Calculated properties

At the HSE06 + spin-orbit coupling level, electrons in MgTiSiO5 (Cc) shows a Seebeck coefficient at 900 K (doping 1e+18 per cm³) of -822 μV/K, a Seebeck coefficient at 900 K (doping 1e+19 per cm³) of -623 μV/K, a Seebeck coefficient at 900 K (doping 1e+20 per cm³) of -425 μV/K and a Seebeck coefficient at 900 K (doping 1e+21 per cm³) of -230 μV/K. At the r2SCAN meta-GGA level, Nd2Ir2O7 (Fd-3m) shows a net moment without 4f moments of 0.00 μB per formula unit.